| Crystal | Space group | System | Method | Remark | Work-function shift Δφ with respect to the clean surface [eV] |
|---|---|---|---|---|---|
| Cu | Fm3̄m, cubic | atomic B adsorbate on the (100)-oriented surface, B adsorbed at the step of unreconstructed (9 1̄ 1) (step line along [011], 11.4 Å terraces), one per 7.6 Å of step, bonded to 2 Cu of the step foot and 2 Cu of the terrace | GGA-PBEsol | converged only to about 0.04 eV | 0.05 |